Simulation summary

At the r²SCAN level, Ti5Pd4In (Pmmm) shows a fractional change in magnetic moment per fractional change in volume of 1.12 and an inverse volume compressibility of 144 GPa.
At the r²SCAN level, La2CoGe3 (P6/mmm) shows a fractional change in magnetic moment per fractional change in volume of 1.56 and an inverse volume compressibility of 80.8 GPa.
At the r²SCAN level, Ti2Co3Al (Cmmm) shows a fractional change in magnetic moment per fractional change in volume of 2.03 and an inverse volume compressibility of 172 GPa.
At the r²SCAN level, Ti3Co2Ni (P4/mmm) shows a fractional change in magnetic moment per fractional change in volume of 1.95 and an inverse volume compressibility of 165 GPa.
According to r2SCAN+rVV10, Y4Se2S (R-3m) has a fractional change in magnetic moment per fractional change in volume of -1.15 and an inverse volume compressibility of 75.0 GPa.
At the r²SCAN level, Ni3Cu2Zn2 (C2/m) shows a fractional change in magnetic moment per fractional change in volume of 5.08 and an inverse volume compressibility of 168 GPa.
According to r2SCAN+rVV10, YMnB (P4/nmm) has a fractional change in magnetic moment per fractional change in volume of 0.73 and an inverse volume compressibility of 79.3 GPa.
According to r²SCAN, MgMnPdAu (F-43m) has a fractional change in magnetic moment per fractional change in volume of 0.27 and an inverse volume compressibility of 114 GPa.